Calculated properties

Formula  Case  Functional  Remark  O K-edge XANES onset shift (same atom, with defect minus without) [eV]  O K-edge XAS spectral centroid relative to that of the same atom in the absence of the defect [eV]
a-InGaZnO4  O atom (neighbours Ga at 1.90 Å (which has 4 O), Zn at 2.14 Å (4 O), In at 2.18 Å (4 O), Zn at 2.22 Å (4 O); 2.51 Å from the defect) at an O vacancy (charge +2; the missing O was bonded to 1 Ga and 3 Zn; nearest metals Zn at 2.1 Å, Zn at 2.1 Å, Ga at 2.1 Å, Zn at 2.3 Å and Ga at 3.1 Å)  r²SCAN with half a core hole  such values missed their lab check; a learned potential made the glass  0.03  -0.49